Q: What does HSE06 give for V6Cr2Mo3In (Immm, orthorhombic) (at 3 GPa)?
A: The density of states within about 0.4 eV of the Fermi level is 0.543 states/eV per atom.

Q: What does PBEsol give for Np3Se4 (I-43d) (+1.2% uniaxial strain along [001])?
A: The density of states within about 0.4 eV of the Fermi level is 2.586 states/eV per atom, the spin polarisation near the Fermi level is 96.11 %, the largest spin moment on one atom is 3.773 μB, the energy relative to the unstrained cell is 1.368 meV/atom and the uniaxial stress, positive in tension is 1.615 GPa.

Task: estimate the LAK result for Zr3Ta4C7 (R3m) (-4.5% biaxial strain in the (0001) plane).
Answer: density of states within about 0.4 eV of the Fermi level 0.237 states/eV per atom

Q: What does PBEsol give for Ba2RuNbO6 (P4/mmm) (P4/mmm order with 33% unlike pairs)?
A: The density of states within about 0.4 eV of the Fermi level is 0.328 states/eV per atom, the spin polarisation near the Fermi level is -13.22 %, the largest spin moment on one atom is 0.542 μB and the energy relative to the Fm-3m order is 40.17 meV/atom.

Task: estimate the HSE06 result for CuGeSiP3 (Cm, monoclinic).
Answer: density of states within about 0.4 eV of the Fermi level 0.070 states/eV per atom

Q: What does r2SCAN give for NbW5Mo2 (P4_2/mmc, tetragonal)?
A: The density of states within about 0.4 eV of the Fermi level is 0.425 states/eV per atom and the energy relative to the I4/mmm order is 1.563 meV/atom.

Task: estimate the r2SCAN result for TiIrSi (Pnma, orthorhombic) (-1% uniaxial strain along [001]).
Answer: density of states within about 0.4 eV of the Fermi level 0.603 states/eV per atom, energy relative to the unstrained cell 1.436 meV/atom and uniaxial stress, positive in tension -3.135 GPa

Task: estimate the LDA result for TaVS4 (C2/m).
Answer: density of states within about 0.4 eV of the Fermi level 0.635 states/eV per atom, spin polarisation near the Fermi level -7.74 % and largest spin moment on one atom 0.780 μB

Task: estimate the WC result for La2Ag3Al (Fmmm, orthorhombic) (+6.75% shear strain between [001] and [010]).
Answer: density of states within about 0.4 eV of the Fermi level 0.814 states/eV per atom

Task: estimate the r2SCAN result for CaMnRuGe2 (I-4m2, tetragonal) (spins up-up-down).
Answer: density of states within about 0.4 eV of the Fermi level 0.527 states/eV per atom, spin polarisation near the Fermi level -2.91 %, largest spin moment on one atom 3.197 μB and energy relative to the parallel start 158.5 meV per Mn atom

Q: What does LAK give for CaLaIr3Rh (R-3m, rhombohedral) (on the lattice of SrCaIr3Rh)?
A: The density of states within about 0.4 eV of the Fermi level is 0.725 states/eV per atom.

Task: estimate the r2SCAN result for Ti8CoPd3 (P4/mmm, tetragonal) (+1% biaxial strain in the (110) plane).
Answer: density of states within about 0.4 eV of the Fermi level 0.701 states/eV per atom, spin polarisation near the Fermi level 2.58 % and largest spin moment on one atom 1.208 μB

Task: estimate the HSE06+D3(BJ) result for tantalum disulfide (Pa-3, cubic).
Answer: density of states within about 0.4 eV of the Fermi level 0.583 states/eV per atom and energy relative to the P42/mnm structure 265.5 meV/atom

Task: estimate the LDA result for Ti5CuNi2 (I4/mmm, tetragonal).
Answer: density of states within about 0.4 eV of the Fermi level 1.522 states/eV per atom

Q: What does r2SCAN give for Hf6GeAs2 (P-62m, hexagonal) (P-62m order with 42% unlike pairs)?
A: The density of states within about 0.4 eV of the Fermi level is 0.438 states/eV per atom and the energy relative to the P-62m order with 50% unlike pairs is 4.698 meV/atom.

Task: estimate the HSE06 result for ordered VRhAs0.75P0.25 (Pm, monoclinic) (on the lattice of Nb4Rh4As3P).
Answer: density of states within about 0.4 eV of the Fermi level 0.325 states/eV per atom, spin polarisation near the Fermi level -14.19 % and largest spin moment on one atom 2.321 μB

Task: estimate the WC result for Hf3Zr2TaN6 (P3m1).
Answer: density of states within about 0.4 eV of the Fermi level 0.284 states/eV per atom

Q: What does r2SCAN give for W6Si3C2N (P2, monoclinic) (+0.5% biaxial strain in the (001) plane)?
A: The density of states within about 0.4 eV of the Fermi level is 0.439 states/eV per atom.

Task: estimate the AM05 result for Pu4YCo3 (I4/mcm) (remark: doubtful).
Answer: density of states within about 0.4 eV of the Fermi level 2.810 states/eV per atom, spin polarisation near the Fermi level 69.55 % and largest spin moment on one atom 5.009 μB

Task: estimate the HSE06 result for Cr3Pt13 (Amm2) (on the lattice of Cr3Ir13).
Answer: density of states within about 0.4 eV of the Fermi level 0.597 states/eV per atom, spin polarisation near the Fermi level 30.60 % and largest spin moment on one atom 3.184 μB

Task: estimate the r2SCAN result for FeAg2ZnO4 (P2/m, monoclinic) (spins up-up-down).
Answer: density of states within about 0.4 eV of the Fermi level 0.259 states/eV per atom, spin polarisation near the Fermi level 4.68 % and largest spin moment on one atom 2.767 μB

Task: estimate the r2SCAN result for FeNi2B (Pnma, orthorhombic).
Answer: density of states within about 0.4 eV of the Fermi level 0.592 states/eV per atom, spin polarisation near the Fermi level -43.37 % and largest spin moment on one atom 2.774 μB

Task: estimate the r2SCAN result for Hf3Mn3Ru4Ir2 (P4/mmm).
Answer: density of states within about 0.4 eV of the Fermi level 0.518 states/eV per atom, spin polarisation near the Fermi level 64.18 % and largest spin moment on one atom 3.914 μB

Q: What does PBEsol+SOC give for MoVTe4 (P-3m1, trigonal)?
A: The density of states within about 0.4 eV of the Fermi level is 0.387 states/eV per atom, the largest spin moment on one atom is 0.908 μB and the largest orbital moment on one atom, in size is 0.003 μB.